DFT results

With r²SCAN, we obtain for CaHg3 (space group No. 221) a ΔHf of -0.41 eV per atom. As measured, CaHg3 (P63/mmc) has a formation enthalpy of -180 kJ/mol (298 K, Knudsen effusion mass spectrometry).